When the reaction 2 Al(CH3CH(CH2)CH3)3(g) + 1/2 [Cu(iPr-amd)]2(g) → CuAl(s) + Al(CH3CH(CH2)CH3)2(iPr-amd)(g) + 4 CH3C(CH2)CH3(g) + 2 H2(g) (iPr-amd: N,N'-diisopropylacetamidinate) is calculated with rev-vdW-DF2 (remark: this method missed its lab check, putting depositions too far uphill), the ΔE_elec of reaction is 0.24 eV, the free energy of reaction, ΔGr, at 200 °C and a partial pressure of 1 bar for each gas is -3.43 eV, the free energy of reaction, ΔGr, at 300 °C and a partial pressure of 1 bar for each gas is -4.08 eV and the free energy of reaction, ΔGr, at 400 °C and a partial pressure of 1 bar for each gas is -4.73 eV.

When V_Si near the SiO2/Si0.75Ge0.25(110) interface (Si0.75Ge0.25 pseudomorphic to Si) (depth in Si0.75Ge0.25 = 0.8 Å relative to interface 1, first-shell neighbours 1×O, 3×Si) is calculated with HISS (remark: one site in one model; one charge is only metastable; includes a wider rearrangement of the stack; the same calculation in HSE06 missed its lab check), the -1/-2 trap level above the Si0.75Ge0.25 valence band edge is 1.59 eV.